Within DFT-r2SCAN, the Zr_Cu-H_i pair in copper [Fm-3m] (108-atom host supercell) is found to have a d(Zr–H) in the lowest-energy structure found of 2.07 angstrom.